DFT results

Calculations on the (110) surface of HfNiSi (space group F-43m) (4.0 Å film) with GGA-PBE (remark: doubtful: it includes the strain energy of another functional's geometry) yield a surface energy of 2.19 J/m2.

With PBE+D3(BJ), we obtain for GeSSe (space group P3m1) an incompressibility of 41 GPa.